DFT results

[HSE06 ΔSCF] amorphous SiO2 capped with amorphous HfO2, Hf atom (bonded to 6 O at 1.92 to 2.58 Å; 2.2 Å from the defect's centre; 4.7 Å into the amorphous HfO2 from the interface) at an O vacancy (charge +2; 5.5 Å into the amorphous HfO2 from the interface) in a stack (remark: atoms' shifts narrowly missed their lab check; one small model of the interface; the frozen core made Hf's shifts 21% too large in test molecules): change in the same atom's Hf 4f binding energy on introducing the defect = 0.66 eV
[CCSD(T)//ωB97X-D3(BJ)] gas-phase dissociative electron attachment e⁻ + Ge(OEt) → Ge⁻ + OEt (remark: not checked against measurements; a structure keeps a stray imaginary mode): 0 K thermochemical threshold energy = 2.44 eV
[transition-state theory on r²SCAN+rVV10] amorphous Al2O3 with 7.2 OH nm⁻² after the reaction O-H* + WCl5 → O-WCl4* + HCl, reaction WCl4* + H2 → WHCl3* + HCl, 1.11 nm² cell, gas at 10 Pa (remark: not checked against measurements; one patch of a glass that a learned potential made; the precursor's own reaction is doubtful; the slab has a lower form): decadic logarithm of the rate constant for release of the gaseous product from the surface in s⁻¹ at 250 °C = 11.2, log10 of the reaction probability per impingement at T = 250 °C = -12.8
[ωB97M-V//r²SCAN+rVV10] ZrF4 (amorphous), reaction Zr* + 4 F* + Sn(acac)2(g) → Zr vacancy + ZrF3(acac)(g) + SnF(acac)(g) at a top Zr atom (originally bonded to 6 F), 1.39 nm² cell (remark: r2SCAN+rVV10 missed its lab check on which materials etch; one site of one small amorphous model): overall reaction energy per removed atom = 2.53 eV